DFT results

A C atom (in C4H12N, which has no bond to the surface; bonded to 2 H and 2 C; one of 2 alike) of reacted BuNH2 (turned into C4H12N (with H from the slab, with no bond to the surface)) on TiN(111), with a full layer of O in the places of the next N, and H on one O in three (coverage 1.08 per nm²) was studied in r2SCAN+rVV10 (remark: an idealized termination; other products may be lower), where its bond length C-H equals 1.10 Å, its shortest bond length C-C equals 1.52 Å, its longest bond length C-C equals 1.53 Å and its height above the adsorbate-free surface's top heavy atom equals 3.0 Å.
The band of the rock of CH3 bonded to Si (mixed with the antisymmetric Si-C stretch of CH3 bonded to Si; the 3rd highest in wavenumber of 3 such; 2 modes per cell) at the reacting site after the step N-H* + SiMe3(NMe2) → N-SiMe3* + HNMe2 on α-cristobalite SiO2(101) slab bearing 4.9 NH2 per square nanometer of surface (A_cell = 1.6 nm²) was studied in r2SCAN+rVV10 (remark: one of several forms of this termination; the product may have lower forms), where its share of the named motion in the band equals 74 %.